{"formula": "HfZrC2 (hafnium zirconium carbide)", "sg": "P3m1", "xc": "GGA-PBEsol", "DOS within ~0.4 eV of EF [states/eV per atom]": 0.153}
{"formula": "LiPtSn", "sg": "F-43m", "xc": "r2SCAN+rVV10", "mean atomic volume [Å3/atom]": 19.2}